Computed values

DFT (PBEsol) predicts that Ta at the Σ9 (111)/(-1-15) asymmetric [1-10] tilt boundary of an fcc Cu bicrystal (one solute per 1.00 nm² of boundary area) (remark: the same calculation in r2SCAN missed its lab check) has a segregation energy from a substitutional site in bulk Cu (negative if bound) (most stable site) of -0.49 eV.
DFT (r2SCAN) predicts that Sc at the Cu(111)/α-Al2O3(0001) coincidence interface with Al-terminated α-Al2O3 (on the most strongly compressed Cu site, 0.72 nm²/solute, 13:4 matched surface cells, rotated 13.9°, Al2O3 strained by -4.2%/-4.2%) (remark: not checked against measurements; an idealized interface, with no sites tried inside the Al2O3; the cell's two interfaces act on each other across the thin layer) has a segregation energy from a substitutional site in bulk Cu (negative if bound) of -2.68 eV.